Simulation summary

As vacancy near the Al$_2$O$_3$/In-terminated InAs(001) interface, 8.2 Å into the InAs from interface 2, the lower cation-terminated (001) face of InAs against Al2O3, at a site bonded to 4 In | TASK (remark: one site in one model; the same calculation in HSE06 missed its lab check) | transition level above valence band of InAs (+1/-1): 0.44 eV